Simulation summary

Q: What does r2SCAN with HSE06 band edges give for a crystalline VC electrode on a-ZrO2 (remark: a learned potential made the glass; doubtful)?
A: The p-type Schottky barrier is 3.566 eV.

Task: estimate the r²SCAN result for interfacial Pt_Ti in TiGe2(010)/Ge(001) (at a coverage of 1.24 × 10¹⁴ atoms cm⁻²) (remark: another sort of site lies lower; the Fermi level reaches a band edge; an idealized interface; this method failed its lab check).
Answer: barrier height for electrons (Φ_B,n) 0.34 eV and SBH for holes 0.01 eV